First-principles data

- the reaction AlH2(EtCp)* → AlH2* + (EtCp)* on Al-terminated NiAl(100): rev-vdW-DF2 (remark: this method missed its lab check; the barrier may be far too high, as the top wasn't joined to the reactant; no saddle, as the path falls straight to the products) highest energy on the proposed pathway, relative to the vapour-phase reactant -3.17 eV
- reaction Rh(acac)(cod)* → Rh(cod)* + acac* on Rh(211) precovered with 5.6 Al per nm², 1.78 nm² cell, acac: acetylacetonate, cod: 1,5-cyclooctadiene: r²SCAN+rVV10//rev-vdW-DF2 (remark: the same calculation in rev-vdW-DF2 missed its lab check on clean surfaces' barriers; no saddle was found on the path; the slab's lower magnetic state isn't used; the top lies below the separated reactants or products) highest energy on the proposed pathway, relative to the vapour-phase reactant -3.77 eV